Simulation summary

At the DFT-r2SCAN level, an O atom (neighbours In at 2.05 Å (which has 4 O), Ga at 2.07 Å (5 O), In at 2.14 Å (5 O), In at 2.40 Å (6 O); 3.67 Å from the defect) at an O vacancy holding two H (charge 0; as two H on metals; the missing O was bonded to 4 In; nearest metals In at 1.9 Å, In at 2.4 Å, In at 2.6 Å, In at 3.5 Å and In at 3.6 Å) in a-In–Ga–Zn–O with cation ratio In:Ga:Zn = 2:1:1 (remark: not checked against measurements; a learned potential made the glass; includes a lasting rearrangement of the glass; with the core hole its sign may differ) shows an initial-state chemical shift of the O 1s binding energy from its mean in the defect-free film of 0.77 eV and a change in the atom's initial-state O 1s binding energy on introducing the defect of 1.07 eV.

According to DFT-r2SCAN, an O atom (bonded to 2 Ga and 1 Zn; to 1 In, 2 Ga and 1 Zn without the defect; 2.98 Å from the defect) at interstitial H (charge -1; as a hydroxyl; nearest metals Ga at 2.3 Å, Zn at 2.4 Å, Zn at 2.5 Å, Zn at 2.6 Å and Zn at 2.6 Å) in a-In–Ga–Zn–O with cation ratio In:Ga:Zn = 1:3:6 (remark: not checked against measurements; a learned potential made the glass; metals trap two of the electrons, and in HSE06 such forms are almost never as stable as charge +1; includes a lasting rearrangement of the glass; without the cell's charged background, about 0.2 eV higher per unit of positive charge; with the core hole its sign may differ) has an initial-state chemical shift of the O 1s binding energy from its mean in the defect-free film of 0.46 eV and a change in the atom's initial-state O 1s binding energy on introducing the defect of -0.17 eV.

According to DFT-r2SCAN, an O atom (bonded to 3 In; 2.88 Å from the defect) at interstitial H (charge -1; as a hydroxyl; nearest metals Zn at 2.5 Å, In at 2.8 Å, In at 2.8 Å, Ga at 3.0 Å and Ga at 3.1 Å) in a-In–Ga–Zn–O with cation ratio In:Ga:Zn = 4:1:1 (remark: not checked against measurements; a learned potential made the glass; it may ionize in a larger cell; metals trap two of the electrons, and in HSE06 such forms are almost never as stable as charge +1; without the cell's charged background, about 0.2 eV higher per unit of positive charge; with the core hole its sign may differ) has an initial-state chemical shift of the O 1s binding energy from its mean in the defect-free film of -0.10 eV and a change in the atom's initial-state O 1s binding energy on introducing the defect of 0.11 eV.

According to DFT-r2SCAN, an O atom (bonded to 1 In and 2 Ga; 2.98 Å from the defect) at an O vacancy (charge +2; the missing O was bonded to 1 In and 2 Ga; nearest metals Ga at 2.1 Å, In at 2.4 Å, Ga at 2.5 Å, Ga at 3.2 Å and Ga at 3.4 Å) in a-In–Ga–Zn–O with cation ratio In:Ga:Zn = 1:2:1 (remark: not checked against measurements; a learned potential made the glass; without the cell's charged background, about 0.2 eV higher per unit of positive charge; with the core hole its sign may differ) has an initial-state chemical shift of the O 1s binding energy from its mean in the defect-free film of 0.36 eV and a change in the atom's initial-state O 1s binding energy on introducing the defect of 0.29 eV.

According to DFT-r2SCAN, an O atom (bonded to 4 Zn; 3.15 Å from the defect) at interstitial H (charge +1; as a hydroxyl; nearest metals Zn at 2.4 Å, Zn at 2.4 Å, Zn at 2.4 Å, Zn at 2.5 Å and Zn at 2.5 Å) in amorphous ternary oxide containing indium and zinc in a mole ratio of 1 to 5 (remark: not checked against measurements; a learned potential made the glass; without the cell's charged background, about 0.2 eV higher per unit of positive charge; with the core hole its sign may differ) has an initial-state chemical shift of the O 1s binding energy from its mean in the defect-free film of 0.22 eV and a change in the atom's initial-state O 1s binding energy on introducing the defect of -0.03 eV.

According to DFT-r2SCAN, an O atom (neighbours Ga at 1.86 Å (which has 4 O), Zn at 2.04 Å (4 O), Zn at 2.12 Å (4 O), In at 2.34 Å (6 O)) in amorphous InGaZnO4 of low density (4.75 g/cm³) (defect-free, quenched sample 8) (remark: not checked against measurements; a learned potential made the glass) has an initial-state chemical shift of the O 1s binding energy from its mean in the defect-free film of -0.15 eV.

At the DFT-r2SCAN level, an O atom (of a hydroxyl; neighbours In at 2.09 Å (which has 5 O), In at 2.17 Å (6 O); H at 0.980 Å; 0.98 Å from the defect) at interstitial H (charge +1; as a hydroxyl; nearest metals Zn at 2.3 Å, In at 2.6 Å, In at 2.8 Å, In at 2.9 Å and Zn at 3.2 Å) in amorphous In-Zn oxide (In:Zn = 1:2) (remark: not checked against measurements; a learned potential made the glass; without the cell's charged background, about 0.2 eV higher per unit of positive charge; with the core hole its sign may differ) shows an initial-state chemical shift of the O 1s binding energy from its mean in the defect-free film of 0.51 eV and a change in the atom's initial-state O 1s binding energy on introducing the defect of 1.14 eV.

At the DFT-r2SCAN level, an O atom (bonded to 1 In and 2 Ga; 2.56 Å from the defect) at interstitial H (charge +1; as a hydroxyl; nearest metals Ga at 2.4 Å, In at 2.6 Å, In at 2.9 Å, Zn at 3.0 Å and Ga at 3.1 Å) in a-In–Ga–Zn–O with cation ratio In:Ga:Zn = 2:3:1 (remark: not checked against measurements; a learned potential made the glass; includes a lasting rearrangement of the glass; without the cell's charged background, about 0.2 eV higher per unit of positive charge; with the core hole its sign may differ) shows an initial-state chemical shift of the O 1s binding energy from its mean in the defect-free film of 0.03 eV and a change in the atom's initial-state O 1s binding energy on introducing the defect of 0.00 eV.

According to DFT-r2SCAN, an O atom (bonded to 4 In; 3.48 Å from the defect) at interstitial H (charge -1; as a hydroxyl; nearest metals In at 2.9 Å, In at 2.9 Å, In at 2.9 Å, In at 3.0 Å and In at 3.0 Å) in a-In2O3 (remark: not checked against measurements; a learned potential made the glass; it may ionize in a larger cell; metals trap two of the electrons, and in HSE06 such forms are almost never as stable as charge +1; includes a lasting rearrangement of the glass; without the cell's charged background, about 0.2 eV higher per unit of positive charge; with the core hole its sign may differ) has an initial-state chemical shift of the O 1s binding energy from its mean in the defect-free film of 0.37 eV and a change in the atom's initial-state O 1s binding energy on introducing the defect of 0.04 eV.

At the DFT-r2SCAN level, an O atom (bonded to 1 In, 1 Ga and 2 Zn; 3.06 Å from the defect) at interstitial H (charge +1; as a hydroxyl; nearest metals Zn at 2.2 Å, Ga at 2.5 Å, Ga at 2.8 Å, Zn at 2.8 Å and In at 3.0 Å) in a-In–Ga–Zn–O with cation ratio In:Ga:Zn = 3:1:2 (remark: not checked against measurements; a learned potential made the glass; without the cell's charged background, about 0.2 eV higher per unit of positive charge; with the core hole its sign may differ) shows an initial-state chemical shift of the O 1s binding energy from its mean in the defect-free film of 0.15 eV and a change in the atom's initial-state O 1s binding energy on introducing the defect of -0.05 eV.

According to DFT-r2SCAN, an O atom (bonded to 1 In, 1 Ga and 2 Zn; to 2 In, 1 Ga and 1 Zn without the defect; 2.44 Å from the defect) at interstitial H (charge -1; as H on metal; nearest metals In at 1.9 Å, In at 2.1 Å, Ga at 2.2 Å, Zn at 3.0 Å and Zn at 3.1 Å) in a-In–Ga–Zn–O with cation ratio In:Ga:Zn = 5:1:3 (remark: not checked against measurements; a learned potential made the glass; usually not the lowest form at this charge; without the cell's charged background, about 0.2 eV higher per unit of positive charge; with the core hole its sign may differ) has an initial-state chemical shift of the O 1s binding energy from its mean in the defect-free film of 0.08 eV and a change in the atom's initial-state O 1s binding energy on introducing the defect of 0.06 eV.

At the DFT-r2SCAN level, an O atom (bonded to 1 In, 1 Ga and 2 Zn; 3.91 Å from the defect) at interstitial H (charge +1; as a hydroxyl; nearest metals Zn at 2.4 Å, In at 2.4 Å, In at 2.7 Å, In at 2.8 Å and In at 3.0 Å) in a-In–Ga–Zn–O with cation ratio In:Ga:Zn = 4:2:3 (remark: not checked against measurements; a learned potential made the glass; without the cell's charged background, about 0.2 eV higher per unit of positive charge; with the core hole its sign may differ) shows an initial-state chemical shift of the O 1s binding energy from its mean in the defect-free film of 0.42 eV and a change in the atom's initial-state O 1s binding energy on introducing the defect of 0.14 eV.

According to DFT-r2SCAN, an O atom (bonded to 2 In and 1 Ga; 2.88 Å from the defect) at an O vacancy holding one H (charge +1; as H on metal; the missing O was bonded to 1 In, 1 Ga and 2 Zn; nearest metals Ga at 1.8 Å, Zn at 2.0 Å, Zn at 2.4 Å, In at 2.6 Å and Zn at 3.5 Å) in a-In–Ga–Zn–O with cation ratio In:Ga:Zn = 2:1:3 (remark: not checked against measurements; a learned potential made the glass; without the cell's charged background, about 0.2 eV higher per unit of positive charge; with the core hole its sign may differ) has an initial-state chemical shift of the O 1s binding energy from its mean in the defect-free film of 0.31 eV and a change in the atom's initial-state O 1s binding energy on introducing the defect of 0.08 eV.

At the DFT-r2SCAN level, an O atom (neighbours Zn at 1.98 Å (which has 4 O), Zn at 1.99 Å (4 O), In at 2.19 Å (5 O), In at 2.40 Å (6 O); 2.53 Å from the defect) at interstitial H (charge -1; as H on metal; nearest metals In at 1.8 Å, In at 2.0 Å, Zn at 3.0 Å, Zn at 3.0 Å and Zn at 3.2 Å) in a-In–Ga–Zn–O with cation ratio In:Ga:Zn = 1:1:4 (remark: not checked against measurements; a learned potential made the glass; usually not the lowest form at this charge; includes a lasting rearrangement of the glass; without the cell's charged background, about 0.2 eV higher per unit of positive charge; with the core hole its sign may differ) shows an initial-state chemical shift of the O 1s binding energy from its mean in the defect-free film of -0.46 eV and a change in the atom's initial-state O 1s binding energy on introducing the defect of -0.60 eV.

According to DFT-r2SCAN, an O atom (bonded to 3 Ga; 3.73 Å from the defect) at interstitial H (charge -1; as H on metal; nearest metals Ga at 1.6 Å, Ga at 1.9 Å, Ga at 2.8 Å, Ga at 2.9 Å and Ga at 2.9 Å) in amorphous Ga2O3 (remark: not checked against measurements; a learned potential made the glass; usually not the lowest form at this charge; without the cell's charged background, about 0.2 eV higher per unit of positive charge; with the core hole its sign may differ) has an initial-state chemical shift of the O 1s binding energy from its mean in the defect-free film of -0.16 eV and a change in the atom's initial-state O 1s binding energy on introducing the defect of 0.05 eV.

According to DFT-r2SCAN, an O atom (bonded to 3 Ga; 2.69 Å from the defect) at an O vacancy holding one H (charge +1; as H on metal; the missing O was bonded to 1 In and 3 Ga; nearest metals Ga at 1.6 Å, Ga at 2.3 Å, In at 2.4 Å, Ga at 2.5 Å and Ga at 3.1 Å) in a-In–Ga–Zn–O with cation ratio In:Ga:Zn = 1:3:2 (remark: not checked against measurements; a learned potential made the glass; without the cell's charged background, about 0.2 eV higher per unit of positive charge; with the core hole its sign may differ) has an initial-state chemical shift of the O 1s binding energy from its mean in the defect-free film of 1.00 eV and a change in the atom's initial-state O 1s binding energy on introducing the defect of 0.20 eV.

At the DFT-r2SCAN level, an O atom (bonded to 2 Ga and 2 Zn; to 1 Ga and 2 Zn without the defect; 3.59 Å from the defect) at an O vacancy (charge +2; the missing O was bonded to 4 Zn; nearest metals Zn at 2.1 Å, Zn at 2.4 Å, Zn at 2.5 Å, Zn at 2.9 Å and Ga at 3.0 Å) in amorphous ternary oxide containing gallium and zinc in a mole ratio of 1 to 2 (remark: not checked against measurements; a learned potential made the glass; includes a lasting rearrangement of the glass; without the cell's charged background, about 0.2 eV higher per unit of positive charge; with the core hole its sign may differ) shows an initial-state chemical shift of the O 1s binding energy from its mean in the defect-free film of 0.14 eV and a change in the atom's initial-state O 1s binding energy on introducing the defect of 0.35 eV.

According to DFT-r2SCAN, an O atom (bonded to 3 In; 3.34 Å from the defect) at an O vacancy holding one H (charge +1; as H on metal; the missing O was bonded to 4 In; nearest metals In at 2.0 Å, In at 2.3 Å, In at 2.6 Å, In at 2.7 Å and Ga at 3.4 Å) in a-In–Ga–Zn–O with cation ratio In:Ga:Zn = 10:1:1 (remark: not checked against measurements; a learned potential made the glass; without the cell's charged background, about 0.2 eV higher per unit of positive charge; with the core hole its sign may differ) has an initial-state chemical shift of the O 1s binding energy from its mean in the defect-free film of 0.24 eV and a change in the atom's initial-state O 1s binding energy on introducing the defect of 0.11 eV.

According to DFT-r2SCAN, an O atom (bonded to 2 In and 2 Zn; 3.94 Å from the defect) at an O vacancy holding two H (charge +2; as one H on metal and a hydroxyl; the missing O was bonded to 4 In; nearest metals In at 2.0 Å, In at 2.1 Å, In at 2.4 Å, In at 2.6 Å and In at 3.5 Å) in amorphous ternary oxide containing indium and zinc in a mole ratio of 1 to 1 (remark: not checked against measurements; a learned potential made the glass; without the cell's charged background, about 0.2 eV higher per unit of positive charge; with the core hole its sign may differ) has an initial-state chemical shift of the O 1s binding energy from its mean in the defect-free film of 0.51 eV and a change in the atom's initial-state O 1s binding energy on introducing the defect of 0.09 eV.

At the DFT-r2SCAN level, an O atom (bonded to 2 In and 1 Ga; 3.44 Å from the defect) at interstitial H (charge -1; as H on metal; nearest metals Ga at 1.6 Å, In at 2.5 Å, In at 2.7 Å, Ga at 3.2 Å and Ga at 3.3 Å) in amorphous In-Ga-Zn oxide (In:Ga:Zn = 3:2:1) (remark: not checked against measurements; a learned potential made the glass; usually not the lowest form at this charge; includes a lasting rearrangement of the glass; without the cell's charged background, about 0.2 eV higher per unit of positive charge; with the core hole its sign may differ) shows an initial-state chemical shift of the O 1s binding energy from its mean in the defect-free film of 0.03 eV and a change in the atom's initial-state O 1s binding energy on introducing the defect of 0.14 eV.

According to DFT-r2SCAN, an O atom (of a hydroxyl; neighbours Zn at 2.07 Å (which has 4 O), Zn at 2.13 Å (4 O), Zn at 2.24 Å (4 O); H at 0.988 Å; 0.99 Å from the defect) at interstitial H (charge -1; as a hydroxyl; nearest metals Zn at 2.2 Å, Zn at 2.4 Å, Zn at 2.4 Å, Zn at 2.4 Å and Zn at 2.4 Å) in amorphous ternary oxide containing indium and zinc in a mole ratio of 1 to 3 (remark: not checked against measurements; a learned potential made the glass; it may ionize in a larger cell; metals trap two of the electrons, and in HSE06 such forms are almost never as stable as charge +1; without the cell's charged background, about 0.2 eV higher per unit of positive charge; with the core hole its sign may differ) has an initial-state chemical shift of the O 1s binding energy from its mean in the defect-free film of 0.79 eV and a change in the atom's initial-state O 1s binding energy on introducing the defect of 0.72 eV.

At the DFT-r2SCAN level, an O atom (neighbours Ga at 1.91 Å (which has 4 O), Zn at 2.01 Å (4 O), Zn at 2.06 Å (3 O), In at 2.19 Å (4 O); 2.62 Å from the defect) at an O vacancy holding one H (charge +1; as H on metal; the missing O was bonded to 2 In and 2 Zn; nearest metals Zn at 1.8 Å, In at 2.1 Å, In at 2.3 Å, Zn at 2.5 Å and In at 3.1 Å) in a-In–Ga–Zn–O with cation ratio In:Ga:Zn = 1:1:2 (remark: not checked against measurements; a learned potential made the glass; without the cell's charged background, about 0.2 eV higher per unit of positive charge; with the core hole its sign may differ) shows an initial-state chemical shift of the O 1s binding energy from its mean in the defect-free film of 0.79 eV and a change in the atom's initial-state O 1s binding energy on introducing the defect of 0.43 eV.

According to DFT-r2SCAN, an O atom (bonded to 1 Ga and 3 Zn; 2.83 Å from the defect) at an O vacancy (charge 0; the missing O was bonded to 1 Ga and 2 Zn; nearest metals Ga at 1.6 Å, Zn at 1.6 Å, Zn at 1.7 Å, Zn at 3.2 Å and Ga at 3.3 Å) in amorphous ternary oxide containing gallium and zinc in a mole ratio of 1 to 5 (remark: not checked against measurements; a learned potential made the glass; with the core hole its sign may differ) has an initial-state chemical shift of the O 1s binding energy from its mean in the defect-free film of 0.27 eV and a change in the atom's initial-state O 1s binding energy on introducing the defect of -0.07 eV.

At the DFT-r2SCAN level, an O atom (bonded to 3 Ga; 3.20 Å from the defect) at interstitial H (charge -1; as a hydroxyl; nearest metals Ga at 2.4 Å, Ga at 2.7 Å, In at 2.7 Å, Ga at 2.9 Å and Ga at 3.6 Å) in amorphous ternary oxide containing indium and gallium in a mole ratio of 1 to 5 (remark: not checked against measurements; a learned potential made the glass; metals trap two of the electrons, and in HSE06 such forms are almost never as stable as charge +1; includes a lasting rearrangement of the glass; without the cell's charged background, about 0.2 eV higher per unit of positive charge; with the core hole its sign may differ) shows an initial-state chemical shift of the O 1s binding energy from its mean in the defect-free film of 0.43 eV and a change in the atom's initial-state O 1s binding energy on introducing the defect of 0.34 eV.